Relaxed structures from a DFT study of Mo(C6H6)(CO)3 adsorbed on Mo(110) precovered with 1.7 C6H6 per nm²

They can include metastable forms and reference structures, such as a clean host or a free molecule. Learned potentials proposed many of the starting structures, and made any amorphous part.

A slab (C27H24Mo101O3), relaxed in rev-vdW-DF2 with the first 50 atoms held:
155
Lattice="13.6343 0 0 -4.5448 12.8545 0 0 0 25" pbc="T T F"
Mo 0 0 6
Mo 2.727 0 6
Mo 5.454 0 6
Mo 8.181 0 6
Mo 10.907 0 6
Mo -0.909 2.571 6
Mo 1.818 2.571 6
Mo 4.545 2.571 6
Mo 7.272 2.571 6
Mo 9.998 2.571 6
Mo -1.818 5.142 6
Mo 0.909 5.142 6
Mo 3.636 5.142 6
Mo 6.363 5.142 6
Mo 9.089 5.142 6
Mo -2.727 7.713 6
Mo 0 7.713 6
Mo 2.727 7.713 6
Mo 5.454 7.713 6
Mo 8.181 7.713 6
Mo -3.636 10.284 6
Mo -0.909 10.284 6
Mo 1.818 10.284 6
Mo 4.545 10.284 6
Mo 7.272 10.284 6
Mo 0.909 1.286 8.226
Mo 3.636 1.286 8.226
Mo 6.363 1.286 8.226
Mo 9.089 1.286 8.226
Mo 11.816 1.286 8.226
Mo 0 3.856 8.226
Mo 2.727 3.856 8.226
Mo 5.454 3.856 8.226
Mo 8.181 3.856 8.226
Mo 10.907 3.856 8.226
Mo -0.909 6.427 8.226
Mo 1.818 6.427 8.226
Mo 4.545 6.427 8.226
Mo 7.272 6.427 8.226
Mo 9.999 6.427 8.226
Mo -1.818 8.998 8.226
Mo 0.909 8.998 8.226
Mo 3.636 8.998 8.226
Mo 6.363 8.998 8.226
Mo 9.089 8.998 8.226
Mo -2.727 11.569 8.226
Mo 0 11.569 8.226
Mo 2.727 11.569 8.226
Mo 5.454 11.569 8.226
Mo 8.181 11.569 8.226
Mo 8.197 0.04 10.419
Mo -0.891 2.572 10.425
Mo 7.273 2.586 10.443
Mo 10.026 2.598 10.427
Mo -1.8 5.136 10.449
Mo 0.915 5.138 10.423
Mo 6.366 5.141 10.439
Mo -0.041 7.696 10.433
Mo 8.16 7.708 10.446
Mo 10.869 7.71 10.449
Mo -3.63 10.275 10.431
Mo -0.923 10.286 10.44
Mo 1.786 10.255 10.416
Mo 0.01 -0.001 10.467
Mo 10.913 0.014 10.457
Mo 1.83 2.577 10.46
Mo 4.584 2.552 10.455
Mo 3.655 5.121 10.458
Mo 9.091 5.162 10.467
Mo 2.732 7.698 10.453
Mo 5.457 7.724 10.482
Mo 4.552 10.283 10.458
Mo 7.261 10.285 10.478
Mo -1.802 12.834 10.464
Mo 0.909 12.852 10.535
Mo 9.099 1.305 12.543
Mo 2.732 3.88 12.538
Mo -0.896 6.44 12.532
Mo 1.812 6.367 12.541
Mo 2.803 11.497 12.528
Mo 0.912 1.28 12.635
Mo 3.554 1.337 12.645
Mo 8.2 3.828 12.607
Mo 10.912 3.882 12.619
Mo 10.045 6.436 12.568
Mo 0.903 8.949 12.565
Mo 6.274 9.071 12.589
Mo 8.124 11.565 12.573
Mo 11.88 1.322 12.688
Mo 5.456 3.844 12.691
Mo 0.02 3.885 12.699
Mo 7.269 6.428 12.703
Mo 4.527 6.466 12.653
Mo 3.617 8.923 12.727
Mo -1.784 8.969 12.702
Mo 9.091 9.004 12.654
Mo -2.719 11.51 12.677
Mo 5.516 11.594 12.728
Mo 6.371 1.229 12.785
Mo 0.04 11.538 12.807
C 7.942 0.099 14.007
C 1.657 10.46 14.028
C 4.753 0.47 14.233
O 9.266 0.158 14.346
O 2.043 9.184 14.358
C 9.324 10.738 14.614
O 3.76 1.146 14.765
C -0.282 1.334 14.766
C 0.565 2.524 14.764
C 11.33 2.764 14.761
C 6.894 3.764 14.774
C 12.173 3.951 14.779
C 7.774 4.926 14.756
C 4.926 5.269 14.77
C 5.805 6.434 14.782
C 10.254 8.446 14.809
C 9.112 9.312 14.849
C -1.87 10.425 14.848
C 11.92 1.458 14.901
C -0.033 3.826 14.925
C 5.471 3.942 14.912
C 7.232 6.255 14.915
C -2.028 8.985 14.892
C -2.991 11.319 14.862
H 8.446 11.365 14.877
H 1.601 2.409 15.098
H 7.308 2.808 15.102
H 10.291 2.859 15.092
H 8.805 4.785 15.096
H 11.731 4.892 15.12
H 3.896 5.409 15.113
H 10.125 7.403 15.134
Mo 1.782 12.244 15.081
H 0.149 0.423 15.174
H 5.394 7.374 15.159
H -0.907 10.825 15.176
H 4.859 3.141 15.332
H 8.175 8.986 15.303
H -2.858 12.289 15.346
H 11.343 0.664 15.376
H 0.531 4.627 15.401
H -1.243 8.385 15.359
H 7.814 7.001 15.457
H 2.828 9.825 16.723
H 4.416 11.761 16.653
H 8.086 1.245 16.821
C 3.352 11.928 16.824
C 7.394 0.406 16.902
C 2.46 10.841 16.863
H 0.373 10.223 16.986
C 1.06 11.069 16.993
C 6.006 0.637 17.056
H 5.616 1.655 17.085
C 0.562 12.391 17.093
H -0.511 12.575 17.142

A slab (C27H24Mo101O3), relaxed in rev-vdW-DF2 with the first 50 atoms held:
155
Lattice="13.6343 0 0 -4.5448 12.8545 0 0 0 25" pbc="T T F"
Mo 0 0 6
Mo 2.727 0 6
Mo 5.454 0 6
Mo 8.181 0 6
Mo 10.907 0 6
Mo -0.909 2.571 6
Mo 1.818 2.571 6
Mo 4.545 2.571 6
Mo 7.272 2.571 6
Mo 9.998 2.571 6
Mo -1.818 5.142 6
Mo 0.909 5.142 6
Mo 3.636 5.142 6
Mo 6.363 5.142 6
Mo 9.089 5.142 6
Mo -2.727 7.713 6
Mo 0 7.713 6
Mo 2.727 7.713 6
Mo 5.454 7.713 6
Mo 8.181 7.713 6
Mo -3.636 10.284 6
Mo -0.909 10.284 6
Mo 1.818 10.284 6
Mo 4.545 10.284 6
Mo 7.272 10.284 6
Mo 0.909 1.286 8.226
Mo 3.636 1.286 8.226
Mo 6.363 1.286 8.226
Mo 9.089 1.286 8.226
Mo 11.816 1.286 8.226
Mo 0 3.856 8.226
Mo 2.727 3.856 8.226
Mo 5.454 3.856 8.226
Mo 8.181 3.856 8.226
Mo 10.907 3.856 8.226
Mo -0.909 6.427 8.226
Mo 1.818 6.427 8.226
Mo 4.545 6.427 8.226
Mo 7.272 6.427 8.226
Mo 9.999 6.427 8.226
Mo -1.818 8.998 8.226
Mo 0.909 8.998 8.226
Mo 3.636 8.998 8.226
Mo 6.363 8.998 8.226
Mo 9.089 8.998 8.226
Mo -2.727 11.569 8.226
Mo 0 11.569 8.226
Mo 2.727 11.569 8.226
Mo 5.454 11.569 8.226
Mo 8.181 11.569 8.226
Mo 8.2 0.044 10.415
Mo 10.018 2.597 10.399
Mo 12.715 2.579 10.447
Mo 0.897 5.149 10.447
Mo 11.811 5.145 10.438
Mo 6.362 5.156 10.44
Mo -0.019 7.685 10.399
Mo 8.156 7.73 10.438
Mo 1.783 10.25 10.414
Mo -0.925 10.274 10.45
Mo 9.986 10.28 10.441
Mo 1.812 2.575 10.481
Mo 4.57 2.552 10.455
Mo 7.275 2.589 10.45
Mo 3.651 5.113 10.451
Mo 9.083 5.162 10.472
Mo 2.74 7.688 10.485
Mo 5.46 7.727 10.476
Mo 10.886 7.711 10.472
Mo 4.551 10.28 10.453
Mo 7.261 10.273 10.477
Mo -4.512 12.85 10.451
Mo -1.792 12.837 10.454
Mo 0.915 12.85 10.527
Mo 6.39 12.85 10.486
Mo 11.882 1.33 12.541
Mo 1.797 6.35 12.54
Mo 2.816 11.505 12.532
Mo 0.884 1.263 12.579
Mo 3.567 1.334 12.637
Mo 9.113 1.357 12.574
Mo 8.203 3.797 12.568
Mo 2.739 3.887 12.578
Mo 9.948 6.462 12.574
Mo -1.756 8.995 12.568
Mo 0.848 8.951 12.572
Mo 6.276 9.059 12.593
Mo 0.014 3.845 12.744
Mo 5.468 3.863 12.658
Mo 10.917 3.876 12.671
Mo -0.926 6.411 12.673
Mo 7.242 6.418 12.69
Mo 3.589 8.934 12.696
Mo 9.088 9.029 12.691
Mo -2.726 11.553 12.659
Mo 5.497 11.634 12.697
Mo 6.399 1.235 12.786
Mo 4.521 6.465 12.761
Mo 0.055 11.551 12.786
Mo 8.138 11.578 12.763
C 7.973 0.088 14.011
C 1.667 10.447 14.011
C 4.764 0.487 14.226
O 9.302 0.168 14.349
O 2.031 9.165 14.345
C 6.983 4.559 14.617
C 11.135 5.627 14.613
C -2.883 9.882 14.62
O 3.789 1.183 14.758
C 12.148 3.378 14.842
C 4.524 4.761 14.824
C -0.043 5.414 14.841
C -3.882 12.138 14.829
C 5.689 3.929 14.856
H 7.858 3.92 14.865
C -0.151 3.961 14.92
C 10.969 4.196 14.865
C 7.15 5.989 14.876
C 4.634 6.213 14.935
C -1.204 6.256 14.866
H 10.254 6.251 14.871
C 5.964 6.799 14.894
H -1.993 9.264 14.867
C 9.456 9.254 14.877
C 8.302 10.107 14.895
C -2.713 11.312 14.86
C 8.417 11.556 14.936
H 0.777 0.331 15.141
H 3.572 4.308 15.136
Mo 1.778 12.239 15.065
H 12.048 2.337 15.175
H 0.907 5.854 15.172
H 5.618 2.915 15.251
H 6.048 7.827 15.258
H 7.357 9.69 15.257
H -1.78 11.708 15.265
H 0.639 3.402 15.428
H 10.068 3.82 15.352
H 8.043 6.344 15.395
H 3.835 6.767 15.435
H -1.148 7.23 15.354
H 9.412 8.292 15.393
H 7.63 12.129 15.435
H 2.754 9.787 16.701
H 4.381 11.69 16.665
H 8.095 1.193 16.823
C 2.404 10.809 16.845
C 3.319 11.878 16.824
C 7.388 0.367 16.9
H 0.299 10.233 16.903
C 1.005 11.063 16.945
C 6.004 0.621 17.05
H 5.632 1.645 17.092
C 0.536 12.395 17.059
H -0.533 12.604 17.099

A slab (C27H24Mo101O3), relaxed in rev-vdW-DF2 with the first 50 atoms held:
155
Lattice="13.6343 0 0 -4.5448 12.8545 0 0 0 25" pbc="T T F"
Mo 0 0 6
Mo 2.727 0 6
Mo 5.454 0 6
Mo 8.181 0 6
Mo 10.907 0 6
Mo -0.909 2.571 6
Mo 1.818 2.571 6
Mo 4.545 2.571 6
Mo 7.272 2.571 6
Mo 9.998 2.571 6
Mo -1.818 5.142 6
Mo 0.909 5.142 6
Mo 3.636 5.142 6
Mo 6.363 5.142 6
Mo 9.089 5.142 6
Mo -2.727 7.713 6
Mo 0 7.713 6
Mo 2.727 7.713 6
Mo 5.454 7.713 6
Mo 8.181 7.713 6
Mo -3.636 10.284 6
Mo -0.909 10.284 6
Mo 1.818 10.284 6
Mo 4.545 10.284 6
Mo 7.272 10.284 6
Mo 0.909 1.286 8.226
Mo 3.636 1.286 8.226
Mo 6.363 1.286 8.226
Mo 9.089 1.286 8.226
Mo 11.816 1.286 8.226
Mo 0 3.856 8.226
Mo 2.727 3.856 8.226
Mo 5.454 3.856 8.226
Mo 8.181 3.856 8.226
Mo 10.907 3.856 8.226
Mo -0.909 6.427 8.226
Mo 1.818 6.427 8.226
Mo 4.545 6.427 8.226
Mo 7.272 6.427 8.226
Mo 9.999 6.427 8.226
Mo -1.818 8.998 8.226
Mo 0.909 8.998 8.226
Mo 3.636 8.998 8.226
Mo 6.363 8.998 8.226
Mo 9.089 8.998 8.226
Mo -2.727 11.569 8.226
Mo 0 11.569 8.226
Mo 2.727 11.569 8.226
Mo 5.454 11.569 8.226
Mo 8.181 11.569 8.226
Mo 8.197 0.042 10.409
Mo -0.9 2.553 10.425
Mo 7.265 2.581 10.43
Mo 10.001 2.614 10.422
Mo 0.926 5.124 10.431
Mo 6.364 5.13 10.441
Mo -0.006 7.663 10.425
Mo 8.171 7.73 10.439
Mo 1.784 10.249 10.419
Mo 9.995 10.289 10.441
Mo 5.453 -0.001 10.53
Mo 1.815 2.555 10.473
Mo 4.557 2.568 10.483
Mo -1.81 5.14 10.451
Mo 3.65 5.138 10.468
Mo 9.079 5.18 10.454
Mo 2.729 7.704 10.461
Mo 5.452 7.716 10.488
Mo 10.884 7.721 10.454
Mo -0.924 10.274 10.45
Mo 4.55 10.274 10.459
Mo 7.26 10.272 10.466
Mo -4.509 12.843 10.46
Mo -1.792 12.836 10.463
Mo 6.389 12.844 10.468
Mo 11.854 1.324 12.531
Mo 10.929 3.831 12.543
Mo 2.814 11.514 12.524
Mo 0.878 1.272 12.589
Mo 9.118 1.319 12.566
Mo -0.989 6.439 12.585
Mo 10.016 6.392 12.597
Mo 4.556 6.499 12.61
Mo -1.751 8.964 12.582
Mo 0.873 8.953 12.572
Mo 9.078 9.028 12.649
Mo 6.293 9.086 12.604
Mo 3.566 1.32 12.655
Mo 2.747 3.845 12.734
Mo 8.222 3.819 12.693
Mo -0.022 3.858 12.653
Mo 5.529 3.86 12.676
Mo 1.809 6.321 12.66
Mo 7.282 6.435 12.659
Mo 3.626 8.922 12.724
Mo -2.727 11.536 12.678
Mo 5.501 11.62 12.698
Mo 6.41 1.251 12.799
Mo 0.051 11.55 12.785
Mo 8.145 11.591 12.757
C 7.973 0.083 14.025
C 1.668 10.454 14.004
C 4.768 0.457 14.236
O 2.055 9.183 14.341
O 9.305 0.151 14.353
C 0.057 5.523 14.572
C 5.905 5.851 14.645
C -2.924 9.802 14.592
C 8.355 5.538 14.715
O 3.786 1.137 14.772
C 1.024 3.27 14.82
C 5.688 4.415 14.85
H -0.833 6.167 14.792
C 7.224 6.421 14.848
H -2.038 9.17 14.838
C 9.415 9.159 14.827
C 8.248 10.003 14.821
C 6.844 3.563 14.869
C 2.353 3.851 14.932
C -0.137 4.106 14.851
C 8.193 4.092 14.869
C 1.352 6.144 14.852
H 5.082 6.533 14.933
C -2.765 11.224 14.879
C 8.363 11.453 14.939
C -3.94 12.032 14.9
C 2.479 5.284 14.967
H 9.347 5.937 14.998
H 0.923 2.23 15.148
Mo 1.786 12.222 15.074
H 0.706 0.209 15.249
H 6.714 2.541 15.234
H 1.399 7.161 15.25
H 7.297 9.574 15.162
H -1.077 3.742 15.269
H 7.338 7.407 15.298
H 9.386 8.195 15.34
H -1.83 11.616 15.284
H 3.131 3.219 15.362
H 8.987 3.515 15.351
H 4.81 4.08 15.401
H 3.398 5.704 15.37
H 7.564 12.006 15.439
H 2.968 9.831 16.67
H 4.407 11.88 16.711
H 0.478 10.043 16.835
C 2.521 10.812 16.831
H 7.906 1.289 16.931
C 1.103 10.934 16.912
C 3.329 11.963 16.854
C 7.276 0.399 16.962
C 5.87 0.521 17.079
H 5.401 1.504 17.126
C 0.51 12.212 17.056
H -0.575 12.316 17.089

A slab (C27H24Mo101O3), relaxed in rev-vdW-DF2 with the first 50 atoms held:
155
Lattice="13.6343 0 0 -4.5448 12.8545 0 0 0 25" pbc="T T F"
Mo 0 0 6
Mo 2.727 0 6
Mo 5.454 0 6
Mo 8.181 0 6
Mo 10.907 0 6
Mo -0.909 2.571 6
Mo 1.818 2.571 6
Mo 4.545 2.571 6
Mo 7.272 2.571 6
Mo 9.998 2.571 6
Mo -1.818 5.142 6
Mo 0.909 5.142 6
Mo 3.636 5.142 6
Mo 6.363 5.142 6
Mo 9.089 5.142 6
Mo -2.727 7.713 6
Mo 0 7.713 6
Mo 2.727 7.713 6
Mo 5.454 7.713 6
Mo 8.181 7.713 6
Mo -3.636 10.284 6
Mo -0.909 10.284 6
Mo 1.818 10.284 6
Mo 4.545 10.284 6
Mo 7.272 10.284 6
Mo 0.909 1.286 8.226
Mo 3.636 1.286 8.226
Mo 6.363 1.286 8.226
Mo 9.089 1.286 8.226
Mo 11.816 1.286 8.226
Mo 0 3.856 8.226
Mo 2.727 3.856 8.226
Mo 5.454 3.856 8.226
Mo 8.181 3.856 8.226
Mo 10.907 3.856 8.226
Mo -0.909 6.427 8.226
Mo 1.818 6.427 8.226
Mo 4.545 6.427 8.226
Mo 7.272 6.427 8.226
Mo 9.999 6.427 8.226
Mo -1.818 8.998 8.226
Mo 0.909 8.998 8.226
Mo 3.636 8.998 8.226
Mo 6.363 8.998 8.226
Mo 9.089 8.998 8.226
Mo -2.727 11.569 8.226
Mo 0 11.569 8.226
Mo 2.727 11.569 8.226
Mo 5.454 11.569 8.226
Mo 8.181 11.569 8.226
Mo 8.194 0.05 10.417
Mo 7.262 2.589 10.446
Mo 9.99 2.624 10.433
Mo 12.722 2.562 10.429
Mo 0.915 5.139 10.436
Mo 6.37 5.139 10.439
Mo -0.008 7.681 10.397
Mo 2.726 7.721 10.439
Mo 8.171 7.725 10.437
Mo -0.926 10.273 10.444
Mo 1.783 10.263 10.418
Mo 9.994 10.277 10.438
Mo -4.514 12.837 10.448
Mo 5.45 0.004 10.534
Mo 1.825 2.568 10.469
Mo 4.566 2.568 10.474
Mo -1.805 5.128 10.469
Mo 3.658 5.137 10.452
Mo 9.082 5.178 10.463
Mo 5.451 7.726 10.481
Mo 10.908 7.693 10.488
Mo 4.548 10.282 10.458
Mo 7.261 10.269 10.471
Mo -1.793 12.835 10.457
Mo 6.384 12.85 10.471
Mo 11.848 1.302 12.518
Mo 0.877 8.982 12.55
Mo 2.805 11.524 12.528
Mo 0.853 1.222 12.567
Mo 3.537 1.341 12.647
Mo 9.123 1.337 12.576
Mo 10.916 3.879 12.581
Mo 1.768 6.344 12.593
Mo 9.991 6.431 12.582
Mo 4.507 6.5 12.578
Mo -1.741 8.957 12.585
Mo 6.286 9.071 12.596
Mo -0.012 3.773 12.657
Mo 8.211 3.838 12.722
Mo 2.698 3.873 12.651
Mo 5.478 3.879 12.667
Mo 7.274 6.419 12.663
Mo 3.615 8.927 12.718
Mo 9.079 9.024 12.667
Mo -2.727 11.529 12.662
Mo 5.488 11.618 12.698
Mo 6.395 1.262 12.814
Mo -0.876 6.427 12.778
Mo 0.037 11.572 12.788
Mo 8.135 11.57 12.76
C 7.956 0.094 14.027
C 1.644 10.472 14.008
C 4.748 0.492 14.23
O 2.048 9.206 14.336
O 9.289 0.158 14.354
C 5.686 5.703 14.602
C -2.914 9.81 14.599
C 1.367 3.935 14.733
C -1.038 4.595 14.741
C 1.772 5.34 14.738
C 0.715 6.365 14.75
O 3.767 1.183 14.764
C 6.659 3.446 14.845
H 4.822 6.362 14.848
H -2.028 9.174 14.838
C 9.422 9.183 14.849
C -3.903 12.065 14.845
C -0.023 3.58 14.879
C 8 4.011 14.913
C 5.488 4.276 14.855
C 8.135 5.457 14.863
C -0.696 6.008 14.914
C 6.988 6.312 14.862
C 8.268 10.041 14.864
C -2.736 11.236 14.858
C 8.394 11.489 14.938
H 11.573 4.295 15.029
H 2.093 3.179 15.068
Mo 1.761 12.238 15.076
H 0.76 0.251 15.175
H 6.548 2.413 15.187
H 9.095 5.874 15.194
H 1.013 7.335 15.155
H 7.316 9.623 15.214
H -0.303 2.596 15.26
H 4.578 3.912 15.338
H 2.684 5.596 15.284
H 7.043 7.304 15.315
H -1.802 11.62 15.27
H 8.789 3.425 15.393
H 9.38 8.213 15.35
H 7.607 12.058 15.438
H -1.33 6.63 15.553
H 3.091 9.917 16.65
H 4.387 12.061 16.727
H 0.59 9.963 16.8
C 2.579 10.864 16.82
C 1.154 10.892 16.893
C 3.305 12.068 16.863
C 7.167 0.458 16.986
H 7.734 1.39 16.975
C 5.755 0.484 17.087
H 5.221 1.433 17.137
C 0.475 12.124 17.051
H -0.614 12.154 17.083
